Computed values

formula & symmetry & case & method & remark & substitutional energy [eV] \\
\hline
HfRuRhIn & F-43m & Al at the In position ($\mathrm{Al_{In}}$), 1 in 8 & PBEsol & - & -1.1 \\
Ca2PdCuP2 & P-6m2 & Zr substituting for Ca, 1 in 18 & PET-OMat-S (machine-learned potential) & - & 0.1 \\
bixbyite In2O3 & Ia-3 & Au substituting for In (site 1 of 2), 1 in 16 & SCAN+rVV10 & doubtful: it includes the strain energy of another functional's geometry & 5.4 \\
Al$_{5}$BN$_{3}$As$_{3}$ & P3m1 & Te at the As position ($\mathrm{Te_{As}}$) (site 3 of 3), 1 in 12 & optB88-vdW & doubtful: it includes the strain energy of another functional's geometry & 1.4 \\
TaNbAsP & Pc & vanadium at the Ta position (site 1 of 2), 1 in 8 & r2SCAN+rVV10 & - & 0.5 \\
HfZrTiPd$_{4}$As$_{4}$ & Pm & Sc at the Zr position ($\mathrm{Sc_{Zr}}$), 1 in 4 & SG4 & doubtful: it includes the strain energy of another functional's geometry & -0.2 \\
NaCaLaF$_{6}$ & P3 & Hf at the La position ($\mathrm{Hf_{La}}$), 1 in 6 & PBEsol & - & 4.4 \\
Pb$_{2}$SnSe$_{2}$Te & P3m1 & Bi at the Sn position ($\mathrm{Bi_{Sn}}$), 1 in 4 & r2SCAN+rVV10 & - & 0.7 \\
Sc$_{6}$Ge$_{2}$PS$_{3}$ & P-1 & I at the S position ($\mathrm{I_{S}}$) (site 2 of 2), 1 in 9 & LDA & doubtful: it includes the strain energy of another functional's geometry & 2.7 \\
terbium dialuminide & Fd-3m & Sn at the Al position ($\mathrm{Sn_{Al}}$), 1 in 16 & PET-OMat-S (machine-learned potential) & - & 0.2 \\
CaMgGe & P4/nmm & P at the Ge position ($\mathrm{P_{Ge}}$), 1 in 8 & r2SCAN+D3(BJ) & - & -0.4 \\
Co2Al5 & P63/mmc & Ga substituting for Co (12-fold site), 1 in 8 & PBEsol & - & 2.5 \\
Ti$_{3}$WGe$_{4}$Si$_{4}$ & P2 & Ta at the Ti position ($\mathrm{Ta_{Ti}}$) (next to 6 Ge, 4 Si, 2 Ti and 2 W), 1 in 6 & r2SCAN+SOC & doubtful: it includes the strain energy of another functional's geometry & 0.7 \\
Ca$_{2}$RhIr$_{3}$Sn$_{4}$ & C222 & Pb at the Sn position ($\mathrm{Pb_{Sn}}$) (site 2 of 3), 1 in 12 & r2SCAN & - & 1.0 \\
FeSi & Pm-3m & Ge substituting for Fe, 1 in 16 & LDA & doubtful: it includes the strain energy of another functional's geometry & 5.4 \\
Mo$_{2}$V$_{2}$STe$_{7}$ & P3m1 & In at the vanadium position ($\mathrm{In_{V}}$) (6-fold site), 1 in 6 & rVV10 & - & 2.0 \\